* sinoite (Si₂ON₂), Rh_Si: DFT-r2SCAN nearest-neighbour distance dNN of Rh (neighbour: O), charge +1 1.82 Å, off-center displacement of Rh (charge state +1) 0.21 Å, nearest-neighbour distance dNN of Rh (neighbour: O), charge 0 1.91 Å, off-center displacement of Rh (charge state 0) 0.29 Å, nearest-neighbour distance dNN of Rh (neighbour: N), charge -3 2.04 Å, off-center displacement of Rh (charge state -3) 0.69 Å
* ZnInGaO₄ (R3m, No. 160), Rh_Ga: DFT-HSE06 nearest-neighbour distance dNN of Rh (neighbour: O), charge -1 2.03 Å, off-center displacement of Rh (charge state -1) 0.21 Å